Computed values

Task: estimate the r2SCAN meta-GGA result for the hydrogen–nitrogen complex (H_i–N_P) in zinc-blende gallium monophosphide (space group F-43m, No. 216) (charge -1, C2v symmetry, atom: the defect's H, with 2 Ga as neighbours) (remark: the cell may be too small).
Answer: single-atom (Einstein) wavenumber (stiffest axis, with all other atoms held) 1324 cm-1, single-atom (Einstein) wavenumber (middle axis, with all other atoms held) 1159 cm-1 and single-atom (Einstein) wavenumber (softest axis, with all other atoms held) 776 cm-1